Computed values

[RPBE//r2SCAN+rVV10] hydrogen-terminated silicon (110) with one Si-H bond per top-layer atom, etch step (*Si)(*SiH)SiF2 + HF(g) + HF(g) → (*SiH)SiF3 + *SiH + HF(g) (HF breaking the Si-Si back bond, with a second HF as the proton's relay; once the site has reacted with 1 HF), 1.25 nm² cell (remark: r2SCAN+rVV10 missed its lab check on barriers; a higher saddle may lie on the way): energy barrier from the adsorbed reactants to the transition state = 1.53 eV, transition-state energy relative to the separated reactants = 1.23 eV, reverse activation barrier measured from an intermediate state = 3.13 eV